crystal, symmetry, functional, maximum-to-minimum directional resistivity ratio from the r²SCAN functional, phonon-limited temperature coefficient of resistivity α (300 K) [% per K]
orthorhombic Li4B3C5, #25, r2SCAN meta-GGA, 14.13, 0.697